L21 GaMnCo$_{2}$, Hf at the Mn position (Hf$_\text{Mn}$), 25% Hf substitution; r2SCAN+SOC; DOS within ~0.4 eV of E$_{F}$: 0.662 states/eV per atom; net spin magnetisation per cell: 14.15 μ_B; maximum atom-resolved spin moment: 3.197 μ_B; max. abs. orbital moment on a single atom: 0.017 μ_B
HfBe$_{2}$ (P6/mmm), neutral vacant Be site (Va$_\text{Be}$), cell size N$_{atoms}$ = 36; PBEsol; DOS within ~0.4 eV of E$_{F}$: 0.555 states/eV per atom
AgLaMg$_{2}$ (F$\bar{4}$3m), neutral vacant Mg site (Va$_\text{Mg}$) (next to 4 Ag and 4 Mg), cell size N$_{atoms}$ = 64; MS-B86bl; DOS within ~0.4 eV of E$_{F}$: 0.628 states/eV per atom
Ti$_{3}$Nb$_{3}$Ge$_{2}$Si (P$\bar{6}$2m); MS-B86bl; DOS within ~0.4 eV of E$_{F}$: 0.767 states/eV per atom
NiMnSrAs$_{2}$ (I$\bar{4}$m2), Co at the Mn position (Co$_\text{Mn}$), 1 out of 5; vdW-DF-C09; DOS within ~0.4 eV of E$_{F}$: 0.754 states/eV per atom; spin polarization around the Fermi energy: 13.16 %; net spin magnetisation per cell: 12.52 μ_B; maximum atom-resolved spin moment: 3.054 μ_B
Pd$_{5}$Mn$_{2}$Mg (C2/m); LDA; DOS within ~0.4 eV of E$_{F}$: 0.472 states/eV per atom; maximum atom-resolved spin moment: 3.597 μ_B
La$_{2}$Mg$_{6}$Si$_{3}$ (P31m), neutral vacant Si site (Va$_\text{Si}$), cell size N$_{atoms}$ = 66; HSE06; DOS within ~0.4 eV of E$_{F}$: 0.215 states/eV per atom
La2Rh3GaSi4 (P-4m2), neutral Si vacancy (site 2 of 3), 30-atom cell; PBEsol; DOS within ~0.4 eV of E$_{F}$: 0.572 states/eV per atom